DFT results

| compound | system | theory | remark | result |
|---|---|---|---|---|
| pristine TiN(100) | reaction C2H6ClSi* → CH3* + CH3ClSi* at a full inhibitor layer of dichlorodimethylsilane (bound by SiMe2Cl2 → SiC2H6Cl* + Cl*; 1.7 per nm²), in-plane cell area 1.78 nm² | rev-vdW-DF2//r²SCAN+rVV10 | r2SCAN+rVV10 missed its lab check on layers' densities and losses; the products may lie far above their lowest places | reaction energy with products adsorbed 1.36 eV |
| fluorine-functionalized amorphous HfO2 at a coverage of 6.7 F/nm² | reaction MoCl5 → MoCl4* + Cl*, in-plane cell area 1.19 nm² | optB88-vdW//r²SCAN+rVV10 | not checked against measurements; one patch of a glass that a learned potential made; the slab has a lower form | reaction energy before product desorption, relative to the separated reactants, with the surface annealed -2.02 eV |